α-AlF3(01-12) with one added AlF3 unit, reaction Al(C2H5)2* + F* + C2H6(g) → Al(C2H5)3* + HF(g) at the added Al atom (originally bonded to 5 F), 1.92 nm² cell by ωB97M-V//r²SCAN+rVV10 (remark: not checked against measurements; a state may be metastable) → ΔE_uptake of the ligand 2.95 eV
fluorinated (-111)-oriented slab of monoclinic ZrO2 with 18.0 × 10¹⁴ fluorine atoms per cm², reaction Zr(HCOO)3* + F* + HCOOH(g) → Zr(HCOO)4* + HF(g) at a top Zr atom (originally bonded to already come out onto the surface, 6.4 Å from its site, and has 6 F), surface: rebuilt, cell area: 1.33 nm² by RPBE//r²SCAN+rVV10 (remark: not checked against measurements; includes a rearrangement of the surface; the surface has many rebuilt forms, and lower ones may exist; the surface is metastable, as it has a lower form) → ΔE_uptake of the ligand 0.13 eV